Computed values

Calculations on the aqueous equilibrium [Sc(H2O)7]³⁺ ⇌ [Sc(OH)(H2O)5]²⁺ + H2O + H⁺ with r²SCAN-D4/SMD//B3LYP-D4 with no outer waters and a literature proton hydration energy (remark: the same calculation in ωB97M-V/SMD missed its lab check; the method's mean absolute error on like measurements is 4.0 log units) yield a dissociation constant (pKa, 25 °C) of -1.5.